{"compound": "Pd₂Fe₂CoPtNi₂", "space_group": "Pmmm", "system": "2/2 superlattice", "method": "DFT-PBE", "volume [Å³ per atom]": 13.0}
{"compound": "ZrSeTe", "system": "2D slab, bilayer, 180° twist, Se on top of Te", "method": "LDA+SOC", "density of states within about 0.2 eV of the Fermi level [states/eV per atom]": 0.261}
{"compound": "CrPCl", "system": "2D slab, bilayer, 180° twist, P on top of Cl", "method": "vdW-DF-C09", "remark": "doubtful", "work function [eV]": 6.32}
{"compound": "InGaSeS", "space_group": "Pm", "system": "1 + 1 superlattice", "method": "DFT-r2SCAN", "hole mass (harmonic mean over directions) [m_e]": 0.452}
{"compound": "Ta₂N", "space_group": "R-3m", "method": "DFT (LDA)", "volume [Å³ per atom]": 12.9}
{"compound": "WReSe₄", "space_group": "P-6m2", "method": "DFT (LDA)", "formation energy [eV per atom]": -0.36}
{"compound": "ordered Si₀.₅Ge₀.₅O₂", "space_group": "Cmmm", "system": "1/1 superlattice", "method": "DFT-PBE", "volume [Å³ per atom]": 8.9}
{"compound": "ordered Sn₀.₅Ge₀.₂₅Si₀.₂₅O₂", "space_group": "I-4", "method": "AM05", "mean electron effective mass [electron masses]": 0.20}
{"compound": "TaNbW2Ge2Si6", "space_group": "Pm", "system": "1 + 1 superlattice", "method": "DFT-PBEsol", "formation energy [eV per atom]": -0.41}
{"compound": "Co₂Pd₂BiSbAs₂", "space_group": "Pmm2", "system": "1/1 superlattice", "method": "WC", "density of states within about 0.4 eV of the Fermi level [states/eV per atom]": 0.713}
{"compound": "FePtNi2", "space_group": "Pmm2", "method": "AM05", "density of states within about 0.4 eV of the Fermi level [states/eV per atom]": 0.958, "spin polarisation near the Fermi level [%]": -52.99, "largest spin moment on one atom [μB]": 2.947}
{"compound": "WMoCo₃Ni₃", "space_group": "P3m1", "system": "2/2 superlattice", "method": "DFT-PBE", "density [g/cm³]": 11.21, "mean distance to the nearest neighbour [Å]": 2.511, "lattice constant a [Å]": 5.106, "lattice constant c [Å]": 8.300, "mean distance from Co to its 12 nearest neighbours [Å]": 2.536, "mean distance from Ni to its 12 nearest neighbours [Å]": 2.559}
{"compound": "Pd₂NiPtGe₄", "space_group": "Pm", "system": "2/2 superlattice", "method": "DFT-PBEsol", "mean distance from Ni to its 6 nearest neighbours [Å]": 2.445, "mean distance from Pt to its 6 nearest neighbours [Å]": 2.552}
{"compound": "K₂SeBr₃Cl₃", "space_group": "R-3m", "system": "2/2 superlattice", "method": "HSE06@PBE", "calculated band gap [eV]": 2.79}
{"compound": "Cu₂AgIn", "space_group": "P4/mmm", "method": "WC", "formation energy [eV per atom]": 0.05}
{"compound": "Cd2Pb2SSeTe2", "space_group": "P1", "system": "2 + 2 superlattice", "method": "DFT-PBE", "formation energy [eV per atom]": -0.41}